Computed values

Sc5Bi3 (P63/mcm), (11-22) surface; r2SCAN+rVV10; surface energy: 1.0 J/m²